Calculated properties

NiCo2Te4 in I41/amd, neutral Ni interstitial, 28-atom cell by DFT (PBEsol) (remark: doubtful: it relaxed to a cell whose proportions differ from the given one's by over 8%) => D(E) averaged from about 0.4 eV below to about 0.4 eV above EF 0.415 states/eV per atom
Zn₅Pd₄Sr₂ in Fmmm, substitutional cadmium impurity at the zinc site (site 3 of 3), 1 of 15 replaced by DFT (PBEsol) => D(E) averaged from about 0.4 eV below to about 0.4 eV above EF 0.360 states/eV per atom
ZrTi2V3C6 in P-1, neutral Ti vacancy, 24-atom cell by HSE12s => D(E) averaged from about 0.4 eV below to about 0.4 eV above EF 0.217 states/eV per atom
MgIn2Ga9 in P4/mmm, neutral In vacancy, 24-atom cell, from the pure elements by DFT (r2SCAN) (remark: doubtful: it relaxed to a cell whose proportions differ from the given one's by over 8%) => formation energy 0.51 eV
Cd4HgZnS6 in P3m1, neutral Hg-on-S antisite (site 5 of 6), 36-atom cell by TASK (remark: doubtful: the moment doesn't fit the electron count, so bands are partly filled on this k-mesh) => calculated largest gap near EF 1.152 eV, calculated E_LUMO − E_HOMO 0.000 eV
Zn₃La₂Ba in P4/mmm, neutral vacancy on the zinc sublattice (14-fold site), 24-atom cell, μi = μi(pure element) by PET-MAD-S 1.6 (machine-learned potential) => formation energy 1.18 eV
Na2PtS2 in Immm, (010) surface, 9.9 Å film by DFT-LDA => workfunction 4.90 eV
Ni₅Pd in P6̄m2, (112̄0) face, 5.1 Å thick film by DFT (r2SCAN) => magnetic moment 0.73 μB per atom